Task: estimate the harmonic transition-state theory on r2SCAN+rVV10//rev-vdW-DF2 result for the dissociation of adsorbed H2O into adsorbed OH and H on O-covered, Si-terminated tetragonal MoSi2(112) (14.5 O nm⁻²) (1.24 nm² cell) (remark: the same calculation in rev-vdW-DF2 missed its lab check on clean surfaces' barriers; the surface itself rearranges; the layer rearranges into a lower form than its reference; the layer has a lower arrangement that the search missed; the barrier may be too high, as the path starts above the reactants' lowest state; the layer rearranges into a higher form than its reference, and a lower one may exist; may include a further rebuilding of the surface).
Answer: 300 °C reverse rate constant per site at unit coverages, log10(k/s⁻¹) -1.3

Q: What does harmonic transition-state theory on optB88-vdW//rev-vdW-DF2 give for the reaction SiC* → C* + Si* on Al/Sc-terminated Al3Sc(111) (remark: the same calculation in rev-vdW-DF2 missed its lab check on barriers; an adsorbed atom has sunk below the surface)?
A: The 300 °C reverse rate constant per site at unit coverages, log10(k/s⁻¹) is 0.0.

Task: estimate the harmonic transition-state theory on optB88-vdW//rev-vdW-DF2 result for CHC* dissociation to C2* and H* on the Co/Si-terminated CoSi(100) surface with 13.7 preadsorbed Si atoms per nm² (1.17 nm² cell) (remark: the same calculation in rev-vdW-DF2 missed its lab check on clean surfaces' barriers; the surface itself rearranges; the layer rearranges into a higher form than its reference, and a lower one may exist).
Answer: 300 °C reverse rate constant per site at unit coverages, log10(k/s⁻¹) 1.8

Task: estimate the harmonic transition-state theory on RPBE//rev-vdW-DF2 result for the reaction Hf(N(CH3)2)3(NH2)* → Hf(N(CH3)2)3* + NH2* on Hf/N-terminated HfN(100) (remark: the program warned about an electronic state).
Answer: 300 °C reverse rate constant per site at unit coverages, log10(k/s⁻¹) 9.5

Task: estimate the harmonic transition-state theory on optB88-vdW//rev-vdW-DF2 result for the reaction Ta(CH3CH(CH2)CH3)F4* + H* → TaF4* + CH3CH(CH3)CH3* on Al-terminated Al3Ta(110) (remark: the same calculation in rev-vdW-DF2 missed its lab check on barriers).
Answer: 300 °C reverse rate constant per site at unit coverages, log10(k/s⁻¹) 2.4

Q: What does harmonic transition-state theory on RPBE//rev-vdW-DF2 give for the reaction Al(CH3CH(CH2)CH3)3* + TiCpCl3* → Al(CH3CH(CH2)CH3)3Cl* + TiCpCl2* on Al-terminated γ-TiAl(110) (remark: may include the slab's own magnetism; the program warned about an electronic state; only an estimate, as no saddle converged)?
A: The 300 °C reverse rate constant per site at unit coverages, log10(k/s⁻¹) is -7.6.

Task: estimate the harmonic transition-state theory on r2SCAN+rVV10//rev-vdW-DF2 result for Al(CH3CH(CH2)CH3)3 + IrCl(CO)3 → Al(CH3CH(CH2)CH3)3Cl + Ir(CO)3 (all species adsorbed, IrAl(110), Al/Ir termination) (remark: the same calculation in rev-vdW-DF2 missed its lab check on barriers; a bond is so stretched that an adsorbate may be little more than its pieces; only an estimate, as no saddle converged).
Answer: 300 °C reverse rate constant per site at unit coverages, log10(k/s⁻¹) 7.2

Task: estimate the harmonic transition-state theory on optB88-vdW//rev-vdW-DF2 result for the surface dissociation step I2(ad) → 2 I(ad) on tungsten(110) (remark: the same calculation in rev-vdW-DF2 missed its lab check on barriers; no saddle, as the path falls straight to the products; a reactant or product has no intact minimum).
Answer: 300 °C reverse rate constant per site at unit coverages, log10(k/s⁻¹) 7.4

Q: What does harmonic transition-state theory on RPBE//rev-vdW-DF2 give for breakdown of CCHCHCHCCHCHC* into CHCHCHC* and CCHCHC* on an Rh(111) surface carrying a preadsorbed O layer of 6.0 atoms per nm² (1.01 nm² cell) (remark: the layer rearranges into a higher form than its reference, and a lower one may exist; may be too fast, as any rise to the separated fragments isn't counted)?
A: The 300 °C reverse rate constant per site at unit coverages, log10(k/s⁻¹) is 5.5.

Q: What does harmonic transition-state theory on rev-vdW-DF2 give for dissociation of adsorbed SiH3I into SiH3* and I* on Si-terminated C54 TiSi2(111) (remark: this method missed its lab check on barriers; it probably has a faster way to split)?
A: The 300 °C reverse rate constant per site at unit coverages, log10(k/s⁻¹) is 4.7 and the log10 of the reaction probability per gas-surface collision at 300 °C is -2.4.

Task: estimate the harmonic transition-state theory on rev-vdW-DF2 result for the dissociation of adsorbed Mo(NH2)I3 into adsorbed Mo(NH2)I2 and I on Mo/N-terminated β-Mo2N(001) (remark: this method missed its lab check on barriers; the program warned about an electronic state; further bonds break past the saddle).
Answer: 300 °C reverse rate constant per site at unit coverages, log10(k/s⁻¹) 6.6

Task: estimate the harmonic transition-state theory on rev-vdW-DF2 result for Mo(C2H5)F5* → MoF5* + C2H5* on Mo(110) (remark: this method missed its lab check on barriers; only an estimate, as no saddle converged; a reactant or product has no intact minimum).
Answer: 300 °C reverse rate constant per site at unit coverages, log10(k/s⁻¹) 1.2

Task: estimate the harmonic transition-state theory on RPBE//rev-vdW-DF2 result for Al–Cl scission in adsorbed Al(CH3CH(CH2)CH3)2Cl yielding surface-bound Al(CH3CH(CH2)CH3)2 and Cl fragments on Al/Rh-terminated RhAl(110).
Answer: 300 °C reverse rate constant per site at unit coverages, log10(k/s⁻¹) 11.0 and log10 of the reaction probability per gas-surface collision at 300 °C -5.5

Task: estimate the harmonic transition-state theory on optB88-vdW//rev-vdW-DF2 result for the reaction Zn(Me-amd)(C2H5)* → Zn(C2H5)* + Me-amd* on Ru(0001) (Me-amd: N,N'-dimethylacetamidinate) (remark: the same calculation in rev-vdW-DF2 missed its lab check on barriers; no saddle, as the path falls straight to the products; a reactant or product has no intact minimum).
Answer: 300 °C reverse rate constant per site at unit coverages, log10(k/s⁻¹) 8.9

Q: What does harmonic transition-state theory on RPBE//rev-vdW-DF2 give for the TiSi(210) surface reaction SiCl3CH3* → SiCl2CH3* + Cl* (Si-terminated slab, cell edges b < c < a)?
A: The 300 °C reverse rate constant per site at unit coverages, log10(k/s⁻¹) is -0.2 and the log10 of the reaction probability per gas-surface collision at 300 °C is -10.8.

Task: estimate the harmonic transition-state theory on optB88-vdW//rev-vdW-DF2 result for the surface reaction H2O* + Cl* → HCl* + OH* on the Si-terminated CoSi2(111) surface (remark: the same calculation in rev-vdW-DF2 missed its lab check on barriers; no saddle was found on the path).
Answer: 300 °C reverse rate constant per site at unit coverages, log10(k/s⁻¹) 13.1

Task: estimate the harmonic transition-state theory on rev-vdW-DF2 result for SiN(CH3)2* dissociation to N(CH3)2* + Si* on Ni-terminated δ-Ni2Si(100) (cell axes ordered b < a < c) (remark: this method missed its lab check on barriers; the surface itself rearranges).
Answer: 300 °C reverse rate constant per site at unit coverages, log10(k/s⁻¹) 6.9

Task: estimate the harmonic transition-state theory on r2SCAN+rVV10//rev-vdW-DF2 result for the reaction Al(dmap)Cl2* → Al(dmap)Cl* + Cl* on Al/Ni-terminated NiAl(110) (dmap: 1-dimethylamino-2-propoxide) (remark: the same calculation in rev-vdW-DF2 missed its lab check on barriers; the saddle has no imaginary mode on a rigid slab).
Answer: 300 °C reverse rate constant per site at unit coverages, log10(k/s⁻¹) 12.9 and log10 of the reaction probability per gas-surface collision at 300 °C 0.0

Task: estimate the harmonic transition-state theory on rev-vdW-DF2 result for the reaction Ir(C2H4)2(Cp)* → Ir(cyclo[CCHCHCHCH])(C2H4)2* + H* on Si-terminated IrSi(011) (axes b < a < c) (remark: this method missed its lab check on barriers).
Answer: 300 °C reverse rate constant per site at unit coverages, log10(k/s⁻¹) -4.6 and log10 of the reaction probability per gas-surface collision at 300 °C -0.5

Task: estimate the harmonic transition-state theory on rev-vdW-DF2 result for the fragmentation of adsorbed Al(CH3)3Cl into Al(CH3)2Cl and CH3 adspecies on Al-terminated RuAl(100) (remark: this method missed its lab check on barriers; only an estimate, as no saddle converged).
Answer: 300 °C reverse rate constant per site at unit coverages, log10(k/s⁻¹) 7.1

Task: estimate the harmonic transition-state theory on RPBE//rev-vdW-DF2 result for the surface step SiN(ads) → N(ads) + Si(ads) on NbSi2(10-12) with Si termination (remark: the surface itself rearranges).
Answer: 300 °C reverse rate constant per site at unit coverages, log10(k/s⁻¹) 6.8

Task: estimate the harmonic transition-state theory on RPBE//rev-vdW-DF2 result for the reaction Pt(cyclo[CH2CH2CHCHCH2CHCHCH])(CH3)2* → Pt(CH3)2* + cyclo[CH2CH2CHCHCH2CHCHCH]* on Si-terminated PtSi(011) (axes b < a < c) (remark: a pose with a barely broken bond is lower; the surface itself rearranges; the saddle is mainly another motion than the bond's breaking).
Answer: 300 °C reverse rate constant per site at unit coverages, log10(k/s⁻¹) -3.7

Q: What does harmonic transition-state theory on optB88-vdW//rev-vdW-DF2 give for the reaction Si2H6* → SiH3SiH2* + H* on Si-terminated ZrSi2(021) (axes c < a < b) (remark: the same calculation in rev-vdW-DF2 missed its lab check on barriers)?
A: The 300 °C reverse rate constant per site at unit coverages, log10(k/s⁻¹) is 1.0 and the log10 of the reaction probability per gas-surface collision at 300 °C is -0.6.

Q: What does harmonic transition-state theory on r2SCAN+rVV10//rev-vdW-DF2 give for the reaction CH2CC* → CHCC* + H* on Si-terminated TaSi2(10-12) (remark: the same calculation in rev-vdW-DF2 missed its lab check on barriers; the surface itself rearranges)?
A: The 300 °C reverse rate constant per site at unit coverages, log10(k/s⁻¹) is 3.6.